Relaxed structures from a DFT study of an adatom of N on free-standing monolayer MoSi2N4

They can include metastable forms and reference structures, such as a clean host or a free molecule. Learned potentials proposed many of the starting structures, and made any amorphous part.

A slab (Mo36N145Si72, charge +1, net moment 2 μB), relaxed in HSE06:
253
Lattice="17.2989 0 0 -8.6494 14.9813 0 0 0 23" pbc="T T F"
N 1.442 0.833 7.302
N 4.325 0.833 7.306
N 7.208 0.833 7.306
N 10.091 0.833 7.306
N 12.973 0.833 7.302
N 15.857 0.832 7.303
N 0.001 3.33 7.302
N 2.883 3.329 7.305
N 5.766 3.33 7.306
N 8.649 3.33 7.306
N 11.532 3.329 7.305
N 14.415 3.33 7.302
N -1.442 5.827 7.303
N 1.442 5.826 7.306
N 4.325 5.826 7.306
N 7.208 5.826 7.305
N 10.091 5.826 7.306
N 12.974 5.826 7.306
N -2.883 8.323 7.305
N 0 8.323 7.305
N 2.884 8.323 7.306
N 5.766 8.323 7.306
N 8.649 8.323 7.306
N 11.532 8.323 7.306
N -4.325 10.82 7.305
N -1.441 10.82 7.305
N 1.442 10.82 7.305
N 4.325 10.82 7.306
N 7.208 10.82 7.305
N 10.091 10.82 7.306
N -5.765 13.316 7.303
N -2.883 13.317 7.305
N 0 13.317 7.305
N 2.882 13.316 7.303
N 5.766 13.316 7.302
N 8.65 13.316 7.302
Si 0.001 1.665 7.787
Si 2.884 1.665 7.793
Si 5.767 1.665 7.795
Si 8.649 1.665 7.795
Si 11.532 1.665 7.793
Si 14.415 1.665 7.787
Si -1.442 4.163 7.788
Si 1.443 4.162 7.793
Si 4.326 4.162 7.795
Si 7.208 4.162 7.795
Si 10.09 4.162 7.795
Si 12.973 4.162 7.793
Si -2.883 6.659 7.794
Si 0 6.659 7.794
Si 2.884 6.659 7.795
Si 5.767 6.658 7.796
Si 8.649 6.658 7.796
Si 11.532 6.659 7.795
Si -4.325 9.155 7.795
Si -1.442 9.156 7.795
Si 1.442 9.155 7.795
Si 4.325 9.154 7.796
Si 7.208 9.154 7.795
Si 10.091 9.154 7.795
Si -5.766 11.651 7.794
Si -2.883 11.652 7.795
Si 0 11.652 7.795
Si 2.883 11.651 7.794
Si 5.766 11.651 7.793
Si 8.649 11.651 7.793
Si -7.206 14.148 7.788
Si -4.324 14.149 7.794
Si -1.441 14.149 7.795
Si 1.441 14.149 7.794
Si 4.323 14.148 7.788
Si 7.208 14.148 7.787
N 0.003 1.666 9.528
N 2.882 1.667 9.533
N 5.766 1.666 9.533
N 8.65 1.666 9.533
N 11.534 1.667 9.533
N 14.413 1.666 9.528
N -1.442 4.162 9.528
N 1.443 4.159 9.533
N 4.325 4.162 9.534
N 7.208 4.162 9.533
N 10.091 4.162 9.534
N 12.973 4.159 9.533
N -2.884 6.658 9.532
N 0.001 6.658 9.532
N 2.884 6.658 9.533
N 5.767 6.658 9.533
N 8.649 6.658 9.533
N 11.532 6.658 9.533
N -4.325 9.155 9.533
N -1.442 9.155 9.532
N 1.442 9.155 9.533
N 4.326 9.155 9.534
N 7.208 9.155 9.534
N 10.09 9.155 9.533
N -5.767 11.652 9.532
N -2.883 11.652 9.532
N 0 11.652 9.532
N 2.884 11.652 9.532
N 5.769 11.652 9.533
N 8.646 11.652 9.533
N -7.207 14.149 9.528
N -4.325 14.15 9.532
N -1.442 14.15 9.533
N 1.442 14.15 9.532
N 4.324 14.149 9.528
N 7.208 14.146 9.528
Mo 2.884 0.001 10.762
Mo 5.767 0 10.763
Mo 8.649 0 10.763
Mo 11.531 0.001 10.762
Mo -1.442 2.501 10.751
Mo 1.443 2.498 10.765
Mo 4.326 2.498 10.764
Mo 7.208 2.498 10.764
Mo 10.09 2.498 10.764
Mo 12.973 2.498 10.765
Mo -2.884 4.995 10.762
Mo 0.001 4.995 10.762
Mo 2.884 4.994 10.764
Mo 5.767 4.994 10.764
Mo 8.649 4.994 10.764
Mo 11.532 4.994 10.764
Mo -4.325 7.491 10.763
Mo -1.442 7.491 10.763
Mo 1.442 7.491 10.763
Mo 4.325 7.49 10.764
Mo 7.208 7.49 10.764
Mo 10.091 7.49 10.764
Mo -5.766 9.987 10.763
Mo -2.883 9.988 10.763
Mo 0 9.988 10.763
Mo 2.883 9.987 10.763
Mo 5.766 9.986 10.764
Mo 8.649 9.986 10.764
Mo -7.208 12.483 10.762
Mo -4.325 12.484 10.763
Mo -1.442 12.485 10.763
Mo 1.442 12.484 10.763
Mo 4.325 12.483 10.762
Mo 7.208 12.483 10.766
Mo -8.646 14.98 10.751
Mo 5.763 14.98 10.751
N -0.025 1.65 11.993
N 2.884 1.664 11.997
N 5.767 1.665 11.995
N 8.649 1.665 11.995
N 11.532 1.664 11.996
N 14.441 1.65 11.993
N -1.441 4.158 11.99
N 1.441 4.163 11.997
N 4.325 4.162 11.996
N 7.208 4.162 11.995
N 10.091 4.162 11.996
N 12.975 4.163 11.997
N -2.883 6.657 11.994
N 0 6.657 11.994
N 2.883 6.659 11.995
N 5.767 6.658 11.995
N 8.649 6.658 11.995
N 11.533 6.658 11.995
N -4.325 9.155 11.994
N -1.442 9.155 11.993
N 1.442 9.155 11.994
N 4.325 9.155 11.995
N 7.208 9.155 11.996
N 10.091 9.155 11.995
N -5.767 11.653 11.994
N -2.883 11.652 11.993
N 0 11.652 11.993
N 2.884 11.653 11.994
N 5.765 11.652 11.997
N 8.651 11.652 11.997
N -4.325 14.15 11.994
N -1.442 14.149 11.994
N 1.442 14.15 11.994
N -7.211 14.151 11.989
N 4.328 14.151 11.99
N 7.208 14.178 11.993
Si 0.092 1.718 13.68
Si 2.907 1.669 13.73
Si 5.772 1.666 13.73
Si 8.644 1.666 13.73
Si 11.509 1.669 13.729
Si 14.324 1.718 13.68
Si -1.442 4.174 13.718
Si 1.457 4.18 13.73
Si 4.331 4.165 13.731
Si 7.208 4.163 13.731
Si 10.085 4.165 13.731
Si 12.958 4.18 13.73
Si -2.884 6.664 13.729
Si 0.001 6.664 13.729
Si 2.887 6.663 13.73
Si 5.767 6.658 13.731
Si 8.648 6.658 13.731
Si 11.529 6.663 13.73
Si 4.323 9.15 13.73
Si 7.208 9.148 13.731
Si 10.093 9.15 13.73
Si -4.324 9.156 13.73
Si -1.442 9.157 13.729
Si 1.441 9.156 13.73
Si -5.762 11.648 13.728
Si 2.879 11.648 13.728
Si 5.758 11.629 13.73
Si 8.657 11.629 13.73
Si -2.882 11.651 13.729
Si -0.002 11.651 13.729
Si 7.208 14.043 13.68
Si -7.197 14.143 13.718
Si -4.319 14.147 13.728
Si -1.442 14.148 13.73
Si 1.436 14.147 13.728
Si 4.314 14.143 13.718
N 1.45 0.832 14.224
N 4.331 0.83 14.226
N 7.208 0.831 14.224
N 10.085 0.83 14.226
N 12.966 0.832 14.224
N 0.004 3.337 14.224
N 2.886 3.331 14.225
N 5.768 3.329 14.224
N 8.648 3.329 14.224
N 11.53 3.331 14.225
N 14.412 3.337 14.224
N -1.441 5.826 14.222
N 1.443 5.833 14.226
N 4.325 5.827 14.225
N 7.208 5.826 14.224
N 10.091 5.827 14.224
N 12.973 5.833 14.226
N -2.882 8.324 14.223
N -0.001 8.324 14.223
N 2.882 8.324 14.224
N 5.765 8.322 14.225
N 8.65 8.322 14.225
N 11.534 8.324 14.224
N -4.323 10.82 14.223
N -1.442 10.82 14.222
N 1.44 10.82 14.223
N 4.319 10.815 14.227
N 7.208 10.816 14.225
N 10.096 10.815 14.226
N -5.766 13.317 14.221
N -2.882 13.315 14.223
N -0.001 13.315 14.223
N 2.883 13.317 14.221
N 5.762 13.309 14.224
N 8.654 13.309 14.224
N 15.857 0.833 14.322
N 15.857 0.836 15.698

A slab (Mo36N145Si72, net moment 1 μB), relaxed in HSE06:
253
Lattice="17.2989 0 0 -8.6494 14.9813 0 0 0 23" pbc="T T F"
N 1.439 0.831 7.435
N 4.323 0.832 7.427
N 7.208 0.832 7.425
N 10.092 0.832 7.427
N 12.976 0.831 7.435
N 15.857 0.828 7.445
N -0.001 3.325 7.433
N 2.882 3.328 7.426
N 5.766 3.328 7.423
N 8.65 3.328 7.423
N 11.534 3.328 7.426
N 14.416 3.325 7.433
N -1.442 5.824 7.427
N 1.44 5.824 7.426
N 4.324 5.825 7.422
N 7.208 5.825 7.421
N 10.092 5.825 7.422
N 12.975 5.824 7.425
N -2.883 8.323 7.426
N 0 8.323 7.426
N 2.883 8.323 7.424
N 5.766 8.323 7.422
N 8.65 8.323 7.422
N 11.533 8.323 7.423
N -4.326 10.821 7.427
N -1.442 10.82 7.426
N 1.443 10.821 7.427
N 4.327 10.821 7.431
N 7.208 10.821 7.431
N 10.089 10.821 7.43
N -5.77 13.318 7.433
N -2.884 13.317 7.426
N 0.001 13.317 7.426
N 2.887 13.318 7.433
N 5.769 13.318 7.443
N 8.646 13.318 7.443
Si -0.001 1.662 7.937
Si 2.882 1.664 7.925
Si 5.766 1.664 7.921
Si 8.65 1.664 7.921
Si 11.534 1.664 7.925
Si 14.416 1.662 7.937
Si -1.442 4.16 7.925
Si 1.441 4.16 7.924
Si 4.324 4.161 7.92
Si 7.208 4.161 7.919
Si 10.091 4.161 7.92
Si 12.975 4.16 7.924
Si -2.883 6.658 7.923
Si 0 6.658 7.923
Si 2.883 6.658 7.92
Si 5.766 6.658 7.918
Si 8.65 6.658 7.918
Si 11.533 6.658 7.92
Si -4.325 9.155 7.922
Si -1.442 9.155 7.923
Si 1.442 9.155 7.923
Si 4.325 9.155 7.922
Si 7.208 9.155 7.921
Si 10.091 9.155 7.921
Si -5.768 11.652 7.927
Si -2.884 11.652 7.924
Si 0.001 11.652 7.924
Si 2.885 11.653 7.927
Si 5.768 11.652 7.935
Si 8.648 11.652 7.935
Si -7.21 14.149 7.937
Si -4.326 14.149 7.925
Si -1.442 14.149 7.922
Si 1.443 14.149 7.925
Si 4.327 14.149 7.937
Si 7.208 14.147 7.949
N -0.003 1.659 9.672
N 2.881 1.665 9.66
N 5.766 1.664 9.656
N 8.65 1.664 9.656
N 11.534 1.665 9.66
N 14.419 1.659 9.672
N -1.441 4.163 9.66
N 1.442 4.161 9.659
N 4.324 4.16 9.655
N 7.208 4.16 9.654
N 10.091 4.16 9.655
N 12.974 4.161 9.659
N -2.883 6.659 9.658
N 0 6.659 9.658
N 2.883 6.658 9.655
N 5.766 6.656 9.653
N 8.65 6.656 9.653
N 11.533 6.658 9.655
N -4.325 9.155 9.657
N -1.442 9.156 9.658
N 1.441 9.155 9.657
N 4.324 9.154 9.656
N 7.208 9.153 9.655
N 10.092 9.154 9.656
N -5.767 11.652 9.661
N -2.884 11.652 9.658
N 0 11.652 9.658
N 2.884 11.652 9.661
N 5.769 11.655 9.669
N 8.646 11.655 9.669
N -7.216 14.149 9.672
N -4.327 14.149 9.66
N -1.442 14.149 9.657
N 1.443 14.149 9.66
N 4.333 14.149 9.672
N 7.208 14.146 9.689
Mo 2.882 0.001 10.892
Mo 5.766 0 10.888
Mo 8.649 0 10.888
Mo 11.533 0.001 10.892
Mo -1.441 2.503 10.891
Mo 1.443 2.499 10.892
Mo 4.325 2.497 10.888
Mo 7.208 2.497 10.886
Mo 10.09 2.497 10.888
Mo 12.973 2.499 10.892
Mo -2.884 4.996 10.89
Mo 0.001 4.996 10.89
Mo 2.885 4.995 10.886
Mo 5.767 4.993 10.885
Mo 8.649 4.993 10.884
Mo 11.531 4.995 10.886
Mo -4.325 7.491 10.888
Mo -1.442 7.492 10.889
Mo 1.442 7.491 10.888
Mo 4.325 7.489 10.885
Mo 7.208 7.488 10.884
Mo 10.091 7.489 10.884
Mo -5.766 9.986 10.889
Mo -2.883 9.988 10.889
Mo 0 9.988 10.889
Mo 2.883 9.986 10.889
Mo 5.767 9.983 10.887
Mo 8.649 9.983 10.887
Mo -7.207 12.482 10.895
Mo -4.325 12.484 10.89
Mo -1.442 12.485 10.889
Mo 1.442 12.484 10.891
Mo 4.324 12.482 10.896
Mo 7.208 12.486 10.918
Mo 5.775 14.974 10.92
Mo 8.641 14.974 10.92
N -0.006 1.674 12.123
N 2.886 1.666 12.123
N 5.767 1.665 12.118
N 8.649 1.665 12.118
N 11.53 1.666 12.123
N 14.422 1.674 12.123
N -1.441 4.166 12.124
N 1.446 4.168 12.121
N 4.326 4.162 12.117
N 7.208 4.161 12.116
N 10.089 4.162 12.117
N 12.97 4.167 12.12
N -2.884 6.66 12.12
N 0.001 6.66 12.121
N 2.885 6.659 12.117
N 5.767 6.656 12.115
N 8.649 6.656 12.115
N 11.531 6.659 12.117
N 4.325 9.15 12.117
N 7.208 9.148 12.116
N 10.091 9.149 12.116
N -4.325 9.155 12.12
N -1.442 9.156 12.12
N 1.441 9.155 12.12
N -5.764 11.65 12.123
N 2.881 11.65 12.123
N 5.76 11.636 12.12
N 8.655 11.636 12.12
N -2.883 11.652 12.12
N -0.001 11.652 12.12
N -7.2 14.148 12.126
N -1.442 14.15 12.119
N 4.317 14.148 12.126
N -4.323 14.151 12.12
N 1.439 14.15 12.12
N 7.208 14.142 12.206
Si 0.06 1.726 13.828
Si 14.356 1.726 13.828
Si 5.768 6.657 13.85
Si 8.648 6.657 13.85
Si 2.893 1.667 13.857
Si 5.769 1.665 13.853
Si 8.647 1.665 13.853
Si 11.523 1.667 13.857
Si -1.442 4.18 13.857
Si 1.457 4.185 13.854
Si 4.329 4.164 13.851
Si 7.208 4.161 13.85
Si 10.086 4.164 13.851
Si 12.959 4.185 13.854
Si -2.885 6.667 13.855
Si 0.001 6.667 13.855
Si 2.887 6.664 13.851
Si 11.528 6.664 13.851
Si 4.322 9.147 13.852
Si 7.208 9.149 13.852
Si 10.094 9.147 13.851
Si -4.324 9.157 13.855
Si -1.442 9.159 13.855
Si 1.441 9.157 13.855
Si -5.763 11.649 13.859
Si 2.88 11.649 13.859
Si 5.753 11.627 13.85
Si 8.662 11.628 13.85
Si -2.882 11.653 13.855
Si -0.001 11.653 13.855
Si -7.2 14.138 13.856
Si -4.32 14.148 13.855
Si -1.442 14.149 13.853
Si 1.436 14.148 13.855
Si 4.316 14.137 13.856
Si 7.207 14.103 14.052
N 15.857 0.937 14.315
N 5.768 3.33 14.349
N 8.648 3.33 14.349
N 4.326 5.827 14.348
N 7.208 5.824 14.348
N 10.09 5.827 14.348
N 5.765 8.318 14.348
N 8.65 8.318 14.348
N 7.208 10.81 14.346
N 5.711 13.266 14.349
N 8.704 13.266 14.349
N 1.443 0.836 14.352
N 4.329 0.833 14.353
N 7.208 0.833 14.35
N 10.087 0.833 14.353
N 12.973 0.836 14.352
N 2.887 3.334 14.351
N 11.529 3.334 14.351
N 0.015 3.365 14.357
N 14.401 3.364 14.357
N -1.442 5.838 14.355
N 1.446 5.841 14.353
N 12.97 5.841 14.353
N -2.882 8.328 14.352
N -0.001 8.328 14.353
N 2.881 8.322 14.351
N 11.535 8.322 14.351
N -4.321 10.819 14.354
N -1.442 10.822 14.352
N 1.438 10.819 14.354
N 4.313 10.802 14.353
N 10.102 10.802 14.353
N -5.754 13.316 14.354
N -2.88 13.317 14.352
N -0.003 13.317 14.352
N 2.871 13.316 14.354
N 15.859 0.141 15.579

A slab (Mo36N145Si72, net moment 3 μB), relaxed in HSE06:
253
Lattice="17.2989 0 0 -8.6494 14.9813 0 0 0 23" pbc="T T F"
N 1.442 0.839 6.862
N 4.324 0.832 6.884
N 7.207 0.833 6.885
N 10.091 0.833 6.884
N 12.975 0.833 6.885
N 15.858 0.832 6.884
N 0 3.331 6.881
N 2.884 3.331 6.881
N 5.766 3.328 6.885
N 8.65 3.329 6.884
N 11.533 3.329 6.884
N 14.416 3.328 6.885
N -1.442 5.826 6.883
N 1.442 5.828 6.88
N 4.325 5.826 6.883
N 7.208 5.826 6.884
N 10.091 5.826 6.884
N 12.974 5.826 6.884
N -2.884 8.323 6.883
N 0 8.323 6.88
N 2.883 8.323 6.88
N 5.767 8.323 6.883
N 8.65 8.324 6.885
N 11.532 8.324 6.885
N -4.323 10.819 6.881
N -1.44 10.819 6.88
N 1.442 10.82 6.88
N 4.324 10.819 6.88
N 7.206 10.819 6.881
N 10.091 10.821 6.884
N -5.761 13.313 6.862
N -2.881 13.316 6.881
N 0 13.317 6.883
N 2.883 13.317 6.883
N 5.764 13.316 6.881
N 8.644 13.313 6.862
Si -7.208 14.149 7.338
Si 0.002 1.666 7.377
Si 2.881 1.666 7.377
Si 5.765 1.664 7.382
Si 8.649 1.665 7.382
Si 11.533 1.665 7.382
Si 14.417 1.664 7.382
Si -1.442 4.162 7.38
Si 1.442 4.163 7.378
Si 4.325 4.162 7.38
Si 7.208 4.161 7.382
Si 10.091 4.162 7.381
Si 12.974 4.161 7.382
Si -2.884 6.658 7.38
Si 0 6.659 7.378
Si 2.883 6.659 7.378
Si 5.767 6.658 7.38
Si 8.65 6.659 7.381
Si 11.532 6.659 7.382
Si -4.325 9.155 7.38
Si -1.441 9.155 7.378
Si 1.442 9.155 7.378
Si 4.324 9.155 7.378
Si 7.208 9.155 7.38
Si 10.091 9.157 7.382
Si -5.764 11.653 7.377
Si -2.882 11.651 7.378
Si 0 11.652 7.378
Si 2.883 11.652 7.378
Si 5.765 11.651 7.378
Si 8.648 11.653 7.377
Si -4.325 14.147 7.377
Si -1.441 14.149 7.38
Si 1.442 14.15 7.38
Si 4.325 14.149 7.38
Si 7.208 14.147 7.377
N 0.005 1.671 9.112
N 2.878 1.671 9.113
N 5.762 1.662 9.118
N 8.648 1.665 9.116
N 11.534 1.665 9.116
N 14.42 1.662 9.118
N -1.441 4.162 9.115
N 1.442 4.167 9.112
N 4.324 4.162 9.115
N 7.208 4.16 9.116
N 10.091 4.162 9.116
N 12.974 4.16 9.116
N -2.884 6.658 9.114
N 0 6.66 9.113
N 2.883 6.66 9.113
N 5.767 6.658 9.114
N 8.65 6.659 9.116
N 11.532 6.659 9.116
N -4.325 9.156 9.115
N -1.44 9.154 9.113
N 1.442 9.155 9.112
N 4.323 9.154 9.112
N 7.208 9.156 9.115
N 10.091 9.161 9.117
N -2.879 11.65 9.112
N 5.762 11.65 9.112
N -5.758 11.653 9.112
N 0.002 11.651 9.113
N 2.882 11.651 9.112
N 8.641 11.653 9.112
N -7.208 14.149 9.064
N -4.321 14.142 9.112
N -1.442 14.149 9.115
N 1.442 14.15 9.114
N 4.325 14.149 9.115
N 7.204 14.142 9.112
Mo 8.65 0 10.345
Mo 11.532 0 10.345
Mo -1.436 2.498 10.346
Mo 1.442 2.504 10.343
Mo 4.319 2.498 10.346
Mo 7.205 2.495 10.347
Mo 10.091 2.497 10.346
Mo 12.977 2.495 10.347
Mo -2.883 4.994 10.345
Mo 0 4.997 10.343
Mo 2.883 4.997 10.343
Mo 5.766 4.994 10.345
Mo 8.649 4.994 10.346
Mo 11.533 4.994 10.347
Mo -4.325 7.491 10.345
Mo -1.441 7.491 10.344
Mo 1.442 7.492 10.344
Mo 4.324 7.491 10.344
Mo 7.208 7.491 10.345
Mo 10.091 7.495 10.347
Mo -5.763 9.992 10.346
Mo -2.881 9.986 10.343
Mo 0.001 9.987 10.344
Mo 2.882 9.987 10.344
Mo 5.764 9.986 10.343
Mo 8.646 9.992 10.346
Mo -7.208 12.506 10.332
Mo -4.318 12.481 10.343
Mo -1.439 12.483 10.343
Mo 1.442 12.484 10.344
Mo 4.322 12.483 10.343
Mo 7.201 12.481 10.343
Mo -8.631 14.971 10.332
Mo -5.785 14.971 10.332
Mo -2.885 14.976 10.346
Mo 5.768 14.976 10.346
N -7.208 14.149 11.448
N 0.015 1.661 11.573
N 2.868 1.661 11.573
N 5.76 1.661 11.576
N 8.648 1.664 11.576
N 11.534 1.664 11.576
N 14.422 1.661 11.576
N -1.441 4.163 11.572
N 1.442 4.167 11.572
N 4.324 4.163 11.572
N 7.207 4.161 11.576
N 10.091 4.162 11.577
N 12.975 4.161 11.576
N -2.883 6.659 11.575
N 0 6.66 11.575
N 2.883 6.66 11.575
N 5.766 6.659 11.575
N 8.649 6.66 11.576
N 11.533 6.66 11.576
N -4.323 9.155 11.572
N -1.44 9.155 11.575
N 1.442 9.155 11.575
N 4.323 9.155 11.575
N 7.206 9.155 11.572
N 10.091 9.163 11.576
N -2.879 11.65 11.572
N 5.762 11.65 11.572
N -5.762 11.667 11.573
N 0.001 11.651 11.575
N 2.882 11.651 11.575
N 8.645 11.667 11.573
N -4.335 14.138 11.573
N -1.441 14.148 11.572
N 1.442 14.149 11.575
N 4.324 14.148 11.572
N 7.219 14.138 11.573
Si 0.012 1.645 13.308
Si 2.871 1.645 13.308
Si 5.76 1.661 13.312
Si 8.648 1.664 13.312
Si 11.534 1.664 13.312
Si 14.422 1.661 13.312
Si -1.438 4.157 13.308
Si 1.442 4.157 13.309
Si 4.321 4.157 13.308
Si 7.206 4.161 13.312
Si 10.091 4.162 13.312
Si 12.976 4.161 13.312
Si -2.883 6.659 13.31
Si 0 6.657 13.31
Si 2.883 6.657 13.31
Si 5.766 6.659 13.31
Si 8.65 6.66 13.312
Si 11.532 6.66 13.312
Si -4.327 9.161 13.308
Si -1.443 9.156 13.31
Si 1.442 9.155 13.31
Si 4.326 9.156 13.31
Si 7.21 9.161 13.308
Si 10.091 9.162 13.312
Si -5.777 11.673 13.308
Si -2.887 11.655 13.309
Si -0.001 11.653 13.31
Si 2.884 11.653 13.31
Si 5.77 11.655 13.309
Si 8.661 11.673 13.308
Si -4.348 14.148 13.308
Si -1.447 14.148 13.308
Si 1.442 14.149 13.31
Si 4.33 14.148 13.308
Si 7.231 14.148 13.308
N 4.318 0.828 13.807
N 7.205 0.832 13.805
N 10.091 0.832 13.806
N 12.977 0.832 13.805
N 15.864 0.828 13.807
N 0.001 3.321 13.794
N 2.882 3.321 13.794
N 5.764 3.327 13.805
N 8.649 3.329 13.807
N 11.533 3.329 13.807
N 14.418 3.327 13.805
N -1.441 5.824 13.804
N 1.442 5.824 13.805
N 4.324 5.824 13.804
N 7.208 5.826 13.806
N 10.091 5.827 13.807
N 12.974 5.826 13.806
N -2.885 8.325 13.804
N -0.001 8.323 13.806
N 2.884 8.323 13.806
N 5.768 8.324 13.804
N 8.65 8.326 13.805
N 11.532 8.326 13.805
N -4.331 10.825 13.794
N -1.444 10.821 13.805
N 1.442 10.821 13.806
N 4.327 10.821 13.805
N 7.214 10.825 13.794
N 10.091 10.828 13.806
N -2.891 13.32 13.795
N -0.002 13.318 13.804
N 2.885 13.318 13.804
N 5.774 13.32 13.794
N 1.442 0.844 13.871
N -5.756 13.311 13.871
N 8.639 13.311 13.87
Si -7.208 14.149 14.36
N -7.207 14.147 16.138
